## Mg4Te3S [P-43m]
PBEsol results
remark: doubtful
hole mass (harmonic mean over directions): 0.610 m_e

## Pb4SSeTe2 [P3m1]
PBEsol results
hole mass (harmonic mean over directions): 0.304 m_e
elastic constant C11: 45.50 GPa
elastic constant C12: 50.08 GPa
elastic constant C13: 9.66 GPa
elastic constant C33: 96.85 GPa

## Sr4TiSnO8 [C2/m]
PBEsol results
remark: doubtful
hole mass (harmonic mean over directions): 2.009 m_e

## Sr3Ga2O6 [I4/mmm]
mBJ results
hole mass (harmonic mean over directions): 1.276 m_e

## SrLaPS [R3m]
r2SCAN+SOC results
hole mass (harmonic mean over directions): 0.756 m_e

## Sr2HfSe4 [Pbam]
MGGAC results
hole mass (harmonic mean over directions): 0.575 m_e

## ZnGeTe2 [P3m1]
r2SCAN+rVV10 results
hole mass (harmonic mean over directions): 0.448 m_e

## NaInS2 [I-42d]
TM results
remark: doubtful: it relaxed to a cell whose proportions differ from the given one's by over 8%
hole mass (harmonic mean over directions): 0.643 m_e

## Al3BN2P2 [P-4m2]
MS2 results
remark: doubtful
hole mass (harmonic mean over directions): 0.458 m_e

## Sr2SbAs5 [Cm]
r2SCAN+D3(BJ) results
remark: doubtful
hole mass (harmonic mean over directions): 0.435 m_e

## YSi2TaSe8 [I-4m2]
r2SCAN+D3(BJ) results
hole mass (harmonic mean over directions): 0.880 m_e

## I3BrCl4 [Pm]
HSE06+D3(BJ) results
hole mass (harmonic mean over directions): 1.739 m_e
shear modulus (Hill average): 4.23 GPa
Young's modulus (Hill average): 10.94 GPa
highest zone-centre vibration of the computed cell: 384.5 cm⁻¹
energy of mixing from ICl and BrCl in the Cm structure: 13.46 meV/atom
Poisson's ratio (Hill average): 0.292